Calculated properties

HSE06 predicts that a Si dangling bond (backed by three N) with added CH3 near the interface of Si3N4 on the polar faces of GaN (1.0 Å into the amorphous Si3N4 from interface 2, the N face, (000-1), of GaN against Si3N4) (remark: one site in one model; the site was built around H, so may be tight; a lower structure may be missing; not checked against measurements) has an E_B vs. free CH₃ radical, positive if bound, constant charge 0 of 2.58 eV, a binding energy relative to the gas-phase CH₃ radical (positive when bound), Fermi energy at the VBM of GaN of -0.48 eV, an E_b relative to an isolated CH₃ radical (positive if bound), E_F at midgap of GaN of 1.12 eV and an energy released on binding a free CH₃ radical, E_F at the CBM of GaN of 2.58 eV.